Simulation summary

With PET-MAD-S 1.6 (machine-learned potential), we obtain for Tl2Cu2ZrS4 [#12] (remark: without LO-TO splitting) a maximum zone-center phonon frequency (no LO-TO splitting) of 312 1/cm.

With PBEsol, we obtain for Sr2CdPAs [#36] (remark: without LO-TO splitting) a maximum zone-center phonon frequency (no LO-TO splitting) of 259 1/cm.

Calculations on Au5Zn2Al2 [#12] with PET-OMAD-S (machine-learned potential) (remark: without LO-TO splitting) yield a maximum zone-center phonon frequency (no LO-TO splitting) of 279 1/cm.

With PBEsol, we obtain for Sc2IrPt [P4/mmm] (remark: without LO-TO splitting) a maximum zone-center phonon frequency (no LO-TO splitting) of 320 1/cm.

Calculations on CaPtP [#198] with PET-OMat-S (machine-learned potential) (remark: without LO-TO splitting) yield a maximum zone-center phonon frequency (no LO-TO splitting) of 379 1/cm.

With PBEsol, we obtain for Y6Zn5Al [#65] (remark: without LO-TO splitting) a maximum zone-center phonon frequency (no LO-TO splitting) of 250 1/cm.

Calculations on TaW5 [#12] with PET-MAD-S 1.6 (machine-learned potential) (remark: without LO-TO splitting) yield a maximum zone-center phonon frequency (no LO-TO splitting) of 199 1/cm.

Calculations on PtCu6 [R-3] with MEAM (force field) (remark: without LO-TO splitting) yield a maximum zone-center phonon frequency (no LO-TO splitting) of 206 1/cm.

Calculations on ScZrZn2 [#123] with PBEsol (remark: without LO-TO splitting) yield a maximum zone-center phonon frequency (no LO-TO splitting) of 212 1/cm.

With PBEsol, we obtain for HgZn4Te5 [#44] (remark: without LO-TO splitting) a maximum zone-center phonon frequency (no LO-TO splitting) of 188 1/cm.

Calculations on Ba3SnN [#194] with PBEsol (remark: without LO-TO splitting) yield a maximum zone-center phonon frequency (no LO-TO splitting) of 423 1/cm.

With PET-MAD-S 1.6 (machine-learned potential), we obtain for CdHg2Zn2Se5 [#160] (remark: without LO-TO splitting) a maximum zone-center phonon frequency (no LO-TO splitting) of 224 1/cm.

With PBEsol, we obtain for ZrCuGa [#216] (remark: without LO-TO splitting) a maximum zone-center phonon frequency (no LO-TO splitting) of 241 1/cm.

Calculations on PtPdSi2 [#26] with PET-MAD-S 1.6 (machine-learned potential) (remark: without LO-TO splitting) yield a maximum zone-center phonon frequency (no LO-TO splitting) of 389 1/cm.

Calculations on Ca2MgIn6 [#164] with PBEsol (remark: without LO-TO splitting) yield a maximum zone-center phonon frequency (no LO-TO splitting) of 287 1/cm.

With MACE-MPA-0 (machine-learned potential), we obtain for Ru2Pt3 [R-3m] (remark: without LO-TO splitting) a maximum zone-center phonon frequency (no LO-TO splitting) of 223 1/cm.